[HSE] monoclinic PdAu6In2(100) surface in C2/m, monoclinic, 8.9 Å slab (remark: doubtful): electronic density of states near the Fermi level (within about 0.2 eV) = 0.223 states/eV per atom
[r²SCAN] orthorhombic InAu3Sn(100) surface in Pmmn, orthorhombic, 11.1 Å slab (remark: doubtful): electronic density of states near the Fermi level (within about 0.2 eV) = 0.427 states/eV per atom